AsBa6NSb2 in P2_1/c | r2SCAN+rVV10 | C11: 39.9 GPa | C12: 27.8 GPa | C13: 27.0 GPa | C22: 50.0 GPa | C23: 22.1 GPa | C33: 55.4 GPa
AlGa5Y2 in I4/mmm | r2SCAN | C11: 132 GPa | C12: 43.3 GPa | C13: 41.9 GPa | C33: 143 GPa | C44: 46.7 GPa | C66: 47.7 GPa
NS5Y6 in C2/m | r2SCAN | C44: 81.7 GPa | C55: 82.9 GPa | C66: 64.5 GPa | C15: -27.5 GPa | C25: 27.3 GPa | C35: 0.5 GPa
B6Ni20Ta3 in Fm-3m | r2SCAN | C11: 406 GPa | C12: 194 GPa | C44: 106 GPa
F4MoN2 in P-1 | r2SCAN+U+rVV10 | C45: -0.8 GPa | C46: 0.0 GPa | C56: -1.5 GPa
CuInZr in P6_3mc | r2SCAN | C11: 200 GPa | C12: 86.1 GPa | C13: 65.3 GPa | C33: 153 GPa | C44: 80.0 GPa
BaCa3 in Fm-3m | r2SCAN | C11: 19.8 GPa | C12: 11.6 GPa | C44: 14.6 GPa
AlCu4SiSr2 in P-3m1 | r2SCAN | C11: 161 GPa | C12: 52.7 GPa | C13: 17.2 GPa | C33: 105 GPa | C44: 13.5 GPa | C14: -0.8 GPa